Zr₃N₂ [R3̄m, rhombohedral] (+2.4% uniaxial strain along [1-100]) was studied in OFR2, where its density of states within about 0.2 eV of the Fermi level equals 0.476 states/eV per atom.
Within HSE06, SrPt₃Al₂ [P6/mmm, hexagonal] (on the lattice of LaPt3Al2) is found to have a density of states within about 0.2 eV of the Fermi level of 0.253 states/eV per atom.
Within LDA (VWN), TiV₂Sb [P4₂/mmc, tetragonal] is found to have a density of states within about 0.2 eV of the Fermi level of 1.433 states/eV per atom.
Pt₃GeSi₂ [C222, orthorhombic] was studied in AM05 (remark: doubtful), where its density of states within about 0.2 eV of the Fermi level equals 0.405 states/eV per atom.